We ran DFT (r2SCAN) on Zr5N6 (C2/m) and found that its width of hyperbolic range is 0.00 eV and its mean interband ε2 from 800 to 2500 nm is 7.3.
When Ni2LuGe2 (I4/mmm) is calculated with DFT (r2SCAN), the width of hyperbolic range is 0.00 eV and the mean interband ε2 from 800 to 2500 nm is 25.